1. initially bare RuAl(110), after adsorbing 8.0 N per nm², reaction 1/2 N2(g) → N(surface), 1.00 nm² cell: rev-vdW-DF2//r²SCAN+rVV10 (remark: r2SCAN+rVV10 missed its lab check; a rebuilt layer, which a real surface needn't reach; r2SCAN+rVV10's magnetism here may be an artefact) mean reaction energy between zero coverage and this coverage -0.46 eV, incremental reaction energy, averaged from 4.0 per nm² up to this coverage -0.15 eV
2. Ti adatom on a free-standing 1H-MoS2 monolayer with a single top-side S vacancy, biaxially stretched by 2%, adsorption site on approach from below: r²SCAN+rVV10 Bader charge on the Ti atom 1.40 e, Hirshfeld-partitioned spin magnetization on Ti 1.33 Bohr magnetons, total spin moment M_tot 4 Bohr magnetons, shortest Ti–S interatomic distance 2.25 Å, shortest Ti–Mo interatomic distance 3.13 Å
3. (NH2 + H)/GaN(10-10) at a coverage of one NH2 on each surface Ga and one H on each surface N, reaction N-GaMe2* + N2H4 → N-GaMe(NHNH2)* + CH4 (co-reactant's ligand exchange; following N-H* + GaMe3 → N-GaMe2* + CH4; the grafted Ga is bonded to one N and one NH2 of the surface), 0.99 nm² surface cell: r²SCAN+rVV10 ΔZPE‡ relative to the adsorbed pre-reaction complex -0.15 eV, ZPE correction to the TS energy (relative to separated reactants) -0.13 eV, ΔE_ZPE for reactant adsorption before reaction 0.02 eV, ZPE(separated products) − ZPE(separated reactants) -0.05 eV
4. SiCl2OC(CH3)(CHC(CH3)(O)) adsorbed on Sc/Si-terminated ScSi(010) (axes c < a < b): optB88-vdW//rev-vdW-DF2 (remark: the same calculation in rev-vdW-DF2 missed its lab check) formation energy w.r.t. CH4(g), H2O(g), SiH4(g), HCl(g) and H2(g) -1.13 eV